FeCuTmSrO5 (P4mm, No. 99), couplings: orders-hse06, transition: Néel, kelvin: 300 / UppASD on a fit to orders in HSE06 / frequency of the highest magnons at 300 K 79.3 THz / width of the highest magnons' line at 300 K 3.8 THz / Néel temperature that the spin dynamics takes 765 K
OsFeO4 (P21212, No. 18), couplings: orders-hse06, transition: Néel, kelvin: 300 / UppASD on a fit to orders in HSE06 / frequency of the highest magnons at 300 K 50.7 THz / Néel temperature that the spin dynamics takes 1198 K